Computed values

At the optB86b-vdW level, ordered Ba0.5Sr0.5Hf0.5Zr0.5O3 in P4/nmm, tetragonal (remark: doubtful: it includes the strain energy of another functional's geometry) shows an energy of mixing from BaSrHf2O6 and BaSrZr2O6 in the P4/mmm structure of -0.180 meV/atom.